First-principles data

## the reaction RhH* → Rh* + H* on Rh(111)
rev-vdW-DF2 results
TS Rh···H distance (bond cleavage): 2.30 angstrom
imaginary frequency of the transition state (magnitude, rigid slab): 295 1/cm
q<sub>ads</sub>(TS), net Bader charge: -0.07 e
ΔE<sub>ZPE</sub>‡ for the forward reaction: -0.04 eV

## reaction RhH(PF<sub>3</sub>)<sub>4</sub>* + H* → Rh(PF<sub>3</sub>)<sub>4</sub>* + H<sub>2</sub>* on the Al/Rh-terminated RhAl(110) surface
rev-vdW-DF2 results
remark: the barrier may be too low, as DFT didn't follow the whole path
TS Rh···H distance (bond cleavage): 2.33 angstrom
H–H distance at the transition state (forming bond): 0.96 angstrom
imaginary frequency of the transition state (magnitude, rigid slab): 563 1/cm
q<sub>ads</sub>(TS), net Bader charge: -0.66 e
ΔE<sub>ZPE</sub>‡ for the forward reaction: -0.07 eV